DFT-r2SCAN predicts that rhombohedral Tm$_3$Rh$_4$Cd (01$\bar{1}$8) [#166] has a γ$_{surf}$ of 1.59 J/m².

DFT-r2SCAN gives rhombohedral Fe$_8$Ga [#148] a maximum local magnetic moment of 2.78 Bohr magnetons, a magnetic polarization J of 2.22 T, a Fermi-level spin polarization magnitude of 34 % and an energy advantage of parallel spin alignment over the best alternative arrangement of 263 meV per magnetic atom.